1. HfNaS2 [P63/mmc]: rev-vdW-DF2 formation enthalpy -1.5 eV per atom
2. SrTe3Tl4 [I4/mcm]: r²SCAN formation enthalpy -0.8 eV per atom
3. Cs2Cu2GeTe4 [Ibam]: r²SCAN formation enthalpy -0.6 eV per atom
4. ZnIn4ON4 [Cmc21]: r2SCAN+rVV10 formation enthalpy -0.4 eV per atom
5. As2HfI2Zn2 [P-3m1]: r²SCAN formation enthalpy -0.6 eV per atom
6. Ni2PtRh2 [I4/mmm]: r²SCAN formation enthalpy 0.0 eV per atom
7. GaIn6 [Pbcm]: r²SCAN formation enthalpy 0.0 eV per atom
8. BeNaP [P63/mmc]: r2SCAN+rVV10 formation enthalpy -0.6 eV per atom
9. MoO5S [P-1]: r2SCAN+U formation enthalpy -1.7 eV per atom
10. Cr3Cu6Mo4O24Rh [R-3]: r²SCAN formation enthalpy -1.6 eV per atom
11. AsC2Hf2PTa2 [R3m]: r²SCAN formation enthalpy -1.0 eV per atom
12. B3NSc3 [P-3m1]: GGA-PBEsol formation enthalpy -1.1 eV per atom
13. rhombohedral lanthanum tungsten nitride: r2SCANh formation enthalpy -1.2 eV per atom
14. YBe3O3F3 [R3]: r²SCAN formation enthalpy -3.4 eV per atom
15. AlTeBr [Pbca]: HSE06+D3 formation enthalpy -0.8 eV per atom
16. B6Be13 [C2/m]: r²SCAN formation enthalpy 0.0 eV per atom
17. KHf2SbS6 [C2/m]: r2SCAN+rVV10 formation enthalpy -1.4 eV per atom
18. NaGaGe3 [Pnma]: rev-vdW-DF2 formation enthalpy -0.1 eV per atom
19. Li2PbSiTe4 [I-42m]: HSE06+D3 formation enthalpy -0.6 eV per atom
20. CdKPrS3 [R3m]: r²SCAN formation enthalpy -1.7 eV per atom
21. Cs2AgSbSe4 [P-1]: r2SCAN+rVV10 formation enthalpy -0.8 eV per atom
22. Re3TaTi2 [P-3m1]: r²SCAN formation enthalpy -0.5 eV per atom
23. CaO [P63/mmc]: HSE formation enthalpy -2.9 eV per atom; vs measured: CaO (cubic, Fm-3m): formation enthalpy -151.9 kcal/mol, or -3.294 eV/atom
24. Co3Sb12TlZn [R-3]: r²SCAN formation enthalpy 0.0 eV per atom